* monoclinic CsTeSe3 (P21/c): r2SCAN with independent particles and HSE06's gap, where absorption reaches 1 per μm (remark: by direct transitions alone, 0.41 eV above the indirect gap) absorption onset (α = 1 μm⁻¹) 1.69 eV
* trigonal IrAgK2Cl6 (P-3m1): r2SCAN+rVV10 with independent particles and HSE06's gap, where absorption reaches 1 per μm (remark: by direct transitions alone, 0.44 eV above the indirect gap) absorption onset (α = 1 μm⁻¹) 3.71 eV
* orthorhombic CrScOSe2 (Pnma): an independent-particle absorption spectrum (r2SCAN, shifted to HSE06's gap) (remark: by direct transitions alone, 0.44 eV above the indirect gap) absorption onset (α = 1 μm⁻¹) 1.86 eV
* Mg2HgTe3 (Cc): r2SCAN with independent particles and G0W0's gap, where absorption reaches 1 per μm absorption onset (α = 1 μm⁻¹) 2.54 eV
* orthorhombic dicalcium silicide: r2SCAN with independent particles and HSE06's gap, where absorption reaches 1 per μm (remark: 0.56 eV above the gap) absorption onset (α = 1 μm⁻¹) 1.09 eV
* hexagonal AlInSe3 (P61): r2SCAN+rVV10 with independent particles and HSE06's gap, where absorption reaches 1 per μm (remark: by direct transitions alone, 0.19 eV above the indirect gap) absorption onset (α = 1 μm⁻¹) 2.82 eV
* trigonal MgBa2H6 (P-3m1): r2SCAN with independent particles and HSE06's gap, where absorption reaches 1 per μm (remark: by direct transitions alone, 0.16 eV above the indirect gap) absorption onset (α = 1 μm⁻¹) 4.04 eV
* YInN2 (Pna21): r2SCAN with independent particles and HSE06's gap, where absorption reaches 1 per μm (remark: by direct transitions alone, 0.21 eV above the indirect gap) absorption onset (α = 1 μm⁻¹) 2.75 eV
* monoclinic Al4Y2Sr6O15 (C2): an independent-particle absorption spectrum (r2SCAN, shifted to HSE06's gap) (remark: by direct transitions alone, 0.34 eV above the indirect gap) absorption onset (α = 1 μm⁻¹) 6.06 eV
* tetragonal BeCu2SiTe4 (I-42m): r2SCAN with independent particles and HSE06's gap, where absorption reaches 1 per μm (remark: by direct transitions alone, 0.35 eV above the indirect gap) absorption onset (α = 1 μm⁻¹) 1.26 eV
* AuSiP (R3m), gap: own, wavelength: 589, thickness: 500: r2SCAN with independent particles and r2SCAN+rVV10's gap, where absorption reaches 1 per μm (remark: by direct transitions alone, 0.17 eV above the indirect gap) absorption onset (α = 1 μm⁻¹) 1.23 eV
* GaAl2Sb3 (Cc), gap: HSE06, wavelength: 1550, thickness: 500: r2SCAN with independent particles and HSE06's gap, where absorption reaches 1 per μm absorption onset (α = 1 μm⁻¹) 1.84 eV
* Li4NH (I41/a): r2SCAN with independent particles and HSE06's gap, where absorption reaches 1 per μm (remark: by direct transitions alone, 0.41 eV above the indirect gap) absorption onset (α = 1 μm⁻¹) 3.45 eV
* tetragonal Bi2Ca2Sr2O (I4/mmm), gap: HSE06, wavelength: 248, thickness: 500: r2SCAN with independent particles and HSE06's gap, where absorption reaches 1 per μm (remark: by direct transitions alone, 0.15 eV above the indirect gap) absorption onset (α = 1 μm⁻¹) 1.49 eV
* orthorhombic SnTiO4 (Cmmm), gap: HSE06, wavelength: 589, thickness: 500: r2SCAN with independent particles and HSE06's gap, where absorption reaches 1 per μm (remark: 0.71 eV above the gap) absorption onset (α = 1 μm⁻¹) 4.17 eV
* monoclinic VZrO4 (P2/c): r2SCAN with independent particles and HSE06's gap, where absorption reaches 1 per μm (remark: by direct transitions alone, 0.10 eV above the indirect gap) absorption onset (α = 1 μm⁻¹) 3.02 eV
* orthorhombic TiGeO4 (Cmmm): r2SCAN with independent particles and HSE06's gap, where absorption reaches 1 per μm (remark: 0.70 eV above the gap) absorption onset (α = 1 μm⁻¹) 3.60 eV
* Ni2InSbO6 (R3), gap: HSE06, wavelength: 589, thickness: 500: r2SCAN+U with independent particles and HSE06's gap, where absorption reaches 1 per μm (remark: by direct transitions alone, 0.66 eV above the indirect gap) absorption onset (α = 1 μm⁻¹) 3.60 eV
* CaSnO3 (R-3): r2SCAN with independent particles and HSE06's gap, where absorption reaches 1 per μm (remark: by direct transitions alone, 0.28 eV above the indirect gap) absorption onset (α = 1 μm⁻¹) 5.13 eV
* monoclinic ordered CuGaSe1.5S0.5 (C2), gap: HSE06, wavelength: 589, thickness: 500: r2SCAN+rVV10 with independent particles and HSE06's gap, where absorption reaches 1 per μm absorption onset (α = 1 μm⁻¹) 1.71 eV
* tetragonal InZn2AgTe4 (I-42m): r2SCAN with independent particles and HSE06's gap, where absorption reaches 1 per μm absorption onset (α = 1 μm⁻¹) 1.73 eV
* CaMgB2O5 (P21/c), gap: HSE06, wavelength: 589, thickness: 500: r2SCAN with independent particles and HSE06's gap, where absorption reaches 1 per μm (remark: 0.53 eV above the gap) absorption onset (α = 1 μm⁻¹) 7.82 eV
* Ba2ZnSb2 (Ibam): an independent-particle absorption spectrum (r2SCAN+rVV10, shifted to G0W0's gap) (remark: by direct transitions alone, 0.29 eV above the indirect gap) absorption onset (α = 1 μm⁻¹) 1.26 eV
* rhombohedral InScSe2 (R-3m): r2SCAN with independent particles and HSE06's gap, where absorption reaches 1 per μm (remark: by direct transitions alone, 1.48 eV above the indirect gap) absorption onset (α = 1 μm⁻¹) 2.02 eV
* pseudocubic Si3P4 (P-43m), gap: own, wavelength: 589, thickness: 500: r2SCAN with independent particles and r2SCANh's gap, where absorption reaches 1 per μm (remark: by direct transitions alone, 0.22 eV above the indirect gap) absorption onset (α = 1 μm⁻¹) 1.31 eV
* Rb2HfO3 (Cmcm), gap: HSE06, wavelength: 589, thickness: 500: r2SCAN with independent particles and HSE06's gap, where absorption reaches 1 per μm (remark: 0.59 eV above the gap) absorption onset (α = 1 μm⁻¹) 5.69 eV
* Zn3BeS4 (I-42m): r2SCAN with independent particles and HSE06's gap, where absorption reaches 1 per μm absorption onset (α = 1 μm⁻¹) 3.96 eV
* Gd2Mo4O15 (P21/c), gap: own, wavelength: 589, thickness: 30: r2SCAN+U with independent particles and r2SCAN+U's gap, where absorption reaches 1 per μm (remark: by direct transitions alone, 0.16 eV above the indirect gap) absorption onset (α = 1 μm⁻¹) 3.62 eV
* monoclinic zinc azide (Zn(N3)2) (C2): r2SCAN with independent particles and HSE06's gap, where absorption reaches 1 per μm (remark: by direct transitions alone, 0.26 eV above the indirect gap) absorption onset (α = 1 μm⁻¹) 5.25 eV
* B-niobium(V) oxide, gap: own, wavelength: 589, thickness: 500: r2SCAN with independent particles and r2SCANh's gap, where absorption reaches 1 per μm (remark: by direct transitions alone, 0.23 eV above the indirect gap) absorption onset (α = 1 μm⁻¹) 4.15 eV
* tetragonal SnCdRb2S4 (I-42m), gap: own, wavelength: 589, thickness: 500: r2SCAN with independent particles and HSEsol's gap, where absorption reaches 1 per μm absorption onset (α = 1 μm⁻¹) 3.28 eV
* tetragonal ScAgBa2O4 (P4/mmm), gap: HSE06, wavelength: 589, thickness: 500: r2SCAN with independent particles and HSE06's gap, where absorption reaches 1 per μm (remark: by direct transitions alone, 0.26 eV above the indirect gap) absorption onset (α = 1 μm⁻¹) 3.42 eV